DFT results

| crystal | space group | system | method | theoretical minimum vertical band gap [eV] |
|---|---|---|---|---|
| triclinic C₆H₂B₂Cl₂O₄ | P1̄, #2 | - | HSE06+D3(BJ) | 4.584 |
| Cd5OTe4 | I-4m2 | at 1.5 GPa | HSE06 | 1.363 |
| C18H12N4 | P-1 | -1.5% biaxial strain in the (001) plane | DD-r²SCANH | 3.173 |
| rhombohedral SrLa₂SnO₆ | R3, #146 | (0001)-plane biaxial strain: +1% | GW (G0W0@r²SCAN) | 5.578 |